Task: estimate the PBEsol ΔSCF on r2SCAN+rVV10 geometries result for a C atom (in C6H16HfN2; bonded to 3 H and N; C-N 1.47 Å) of reacted Hf(NEtMe)4 (split into C6H16HfN2 (on O and Si) and 2 × C3H8N (on Si)) on dried amorphous SiO2 substrate with exposed, strained silicon sites and 1.4 × 10¹⁴ free OH groups per cm² (coverage 0.69 × 10¹⁴ cm⁻²) (remark: its lab check passed, but had no case like this; one small patch, and a learned potential made the glass; the surface is metastable, as it has a lower form; other products may be lower).
Answer: core-level C 1s binding energy (from the vacuum level of the adsorbate-free surface, calibrated to one measured line) 290.54 eV

Task: estimate the r²SCAN result for a Zn atom (bonded to 4 O at 1.93 to 2.03 Å) in amorphous Ga-Zn oxide (Ga:Zn = 1:1) (defect-free, quenched sample 1) (remark: such values missed their lab check; a learned potential made the glass).
Answer: quadrupole coupling C_Q of ⁶⁷Zn -10.9 MHz and field-gradient asymmetry η 0.64